MoIr2Rh4Ga [P4/mmm] / OFR2 / calculated bandgap energy: 0.00 eV
In2Ga4TeS3Se2 [Cm] / r2SCAN+D3(BJ) / density: 4.793 g/cc / average nearest-neighbor distance: 2.443 angstrom / unit-cell parameter a: 16.77 angstrom / unit cell dimension b: 3.809 angstrom / lattice parameter c: 9.980 angstrom / angle between the a and c axes of the conventional cell: 104.7 °
Al4N3P [Cmc2_1], C on the N site (site 1 of 2), 1 in 18 / BEEF-vdW / net spin magnetization integrated over the cell: 0.996 μB / maximum local spin moment: 0.241 μB
MgPbSnSe3 [P3m1] / GW (G₀W₀@r2SCAN) / calculated bandgap energy: 0.43 eV
Pb3SnSe4 [Pmn21] / r2SCAN / unit-cell parameter a: 12.30 angstrom / unit cell dimension b: 6.175 angstrom / lattice parameter c: 6.186 angstrom
Ag2CdSiSe2Te2 [C2], Zn on the Ag site, 12.5% Zn / r2SCAN / unit-cell parameter a: 13.44 angstrom / unit cell dimension b: 6.157 angstrom / lattice parameter c: 6.116 angstrom / ⟨d_NN⟩ (dopant site, 4-fold coordination): 2.585 angstrom / volumetric strain based on volume per atom: 0.049 %
In4GaB2As7 [Imm2], Hg on the In site (site 2 of 2), 1 in 8 / HSE06 / calculated energy gap between occupied and unoccupied states: 0.000 eV
HfZr5NbN7 [R3m], neutral missing Zr atom (site 5 of 5), 42-atom cell, from the pure elements / r2SCAN+SOC (remark: doubtful: it includes the strain energy of another functional's geometry) / defect formation energy: 2.67 eV
HgB4O7 [Pmn2_1], Al on the Hg site, 1 in 4 / PBEsol / energy of substitution: -3.55 eV
NiAs-type AlAs [P6_3/mmc], Si on the As site, 1 in 36 / optPBE-vdW / electronic DOS in a window of about ±0.4 eV centered on the Fermi energy: 0.252 states/eV per atom
ScHfP2 [I41/amd], (110) surface, 3.7 Å film / r2SCAN (remark: doubtful) / electronic DOS in a window of about ±0.2 eV centered on the Fermi energy: 0.484 states/eV per atom
thortveitite-type Sc2Ge2O7, Lu on the Sc site, 1 in 8 / PBE0 / calculated widest gap in the density of states around E_F: 6.939 eV / calculated energy gap between occupied and unoccupied states: 6.939 eV
LiAs [P2_1/c], neutral interstitial H, 32-atom cell, Li-rich / HSE06 (remark: doubtful: it includes the strain energy of another functional's geometry) / defect formation energy: 1.41 eV
YScGa6Al4N12 [C2] / r2SCAN / average distance from Y to its 4 nearest neighbors: 2.179 angstrom / average distance from Sc to its 4 nearest neighbors: 2.076 angstrom
RuIr4 [R-3m] / HSE06 / calculated bandgap energy: 0.00 eV
Ruddlesden-Popper Sr2TiO4, Fe on the Ti site, 1 in 5 / B3LYP / calculated energy gap between occupied and unoccupied states: 3.431 eV / net spin magnetization integrated over the cell: 2 μB / maximum local spin moment: 1.852 μB
SnTeS4 [Pmn21], sheet, 1 layer / TASK / calculated bandgap energy: 1.38 eV
Sc3Ni7P4 [C2/m], neutral missing Ni atom (site 4 of 4), 28-atom cell / HSE06 / electronic DOS in a window of about ±0.4 eV centered on the Fermi energy: 0.397 states/eV per atom
Y2Pt4Al3Ge [P-4m2], neutral missing Y atom, 30-atom cell, from the pure elements / PBEsol / defect formation energy: 4.14 eV
Hf6Re2WPt3 [Cmmm] / r2SCAN / average distance from W to its 8 nearest neighbors: 2.827 angstrom
SrCuZn3 [C2/c] / r2SCAN / unit-cell parameter a: 6.237 angstrom / unit cell dimension b: 10.05 angstrom / lattice parameter c: 6.192 angstrom
KAgF3 [Pnma], (001) slab, 12.0 Å film / r2SCAN (remark: doubtful: the cells may differ in a second way, such as a distortion that only some of them made, so their differences needn't come from the stated change) / WF: 6.26 eV
Cs2KMoF6 [Fm-3m], Ra on the Cs site, 1 in 6 / r2SCAN / net spin magnetization integrated over the cell: 8 μB / maximum local spin moment: 1.959 μB
Li2B4O7 [I41cd], F substituting for O (site 3 of 4), 1 in 28 / LDA / calculated widest gap in the density of states around E_F: 3.352 eV / calculated energy gap between occupied and unoccupied states: 1.054 eV; vs measured: undoped Li2B4O7 (I41cd): optical gap = 7.3 eV (absorption edge)
Au4CuGa [Cmmm] / r2SCAN / unit-cell parameter a: 4.202 angstrom / unit cell dimension b: 10.94 angstrom / lattice parameter c: 4.207 angstrom / density: 15.82 g/cc / average nearest-neighbor distance: 2.695 angstrom / minimum atomic pair distance r_min: 2.692 angstrom
TiO2-II [Pbcn], As substituting for O, 1 in 32 / LDA / net spin magnetization integrated over the cell: 1 μB / maximum local spin moment: 0.397 μB
Cu2ZrTe3 [C2/m], P on the Te site (next to 2 Cu and 2 Zr), 1 in 12 / MACE-MPA-0 (machine-learned potential) / energy of substitution: 0.38 eV
Ru2PtAl3 [P4/mmm] / PET-OMat-S (machine-learned potential) / bulk modulus K: 192 GPa
B11 TiAu [P4/nmm], Zr substituting for Au, 1 in 16 / r2SCAN / unit-cell parameter a: 3.345 angstrom / lattice parameter c: 6.073 angstrom / ⟨d_NN⟩ (dopant site, 14-fold coordination): 3.028 angstrom / volumetric strain based on volume per atom: 0.956 %
Fe3AuO [Cmcm] / r2SCAN / electronic DOS in a window of about ±0.4 eV centered on the Fermi energy: 0.460 states/eV per atom / spin polarisation in the vicinity of the Fermi level: -53.21 % / maximum local spin moment: 3.197 μB
BaYNO [Pca2_1] / PBEsol / E_form: -2.08 eV/atom
Sc2RuZn4 [P4/nmm], Cu on the Zn site, 1 in 16 / PBEsol / energy of substitution: 0.37 eV